First-principles data

formula, space group, system, experiment, functional, remark, work function [eV]
YFe2Si2 (1 0 0), "I4/mmm, No. 139", slab thickness = 7.8 Å, -, revPBE, doubtful, 4.3
TaNbC2 (11-20), "R-3m, No. 166", slab thickness = 9.4 Å, -, r²SCAN, -, 3.8
VSnS4, "P2/m, No. 10", "2D sheet, 1-layer", -, LDA, -, 6.1
Ga2AsCl (0 1 0), "Pmn2_1, No. 31", slab thickness = 8.4 Å, -, PBE+D4, doubtful: the cell's symmetry or starting geometry may have kept it from a lower structure, 5.4
B1 indium mononitride (0 0 1), -, slab thickness = 11.6 Å, -, rev-vdW-DF2, doubtful, 4.5
gadolinium dodecaboride (GdB12), "Fm-3m, No. 225", "(0 0 1)-oriented surface, slab thickness = 11.2 Å", -, PBEsol, -, 5.3
copper monoxide (CuO), "P4_2/mmc, No. 131", "(1 0 1)-oriented surface, slab thickness = 10.1 Å", CuO (C2/c): work function = 5.34 eV (photoemission), PBEsol, -, 5.5
europous oxide (EuO), -, "(110)-cut slab, approximately 9 Å thick", -, r²SCAN, -, 2.5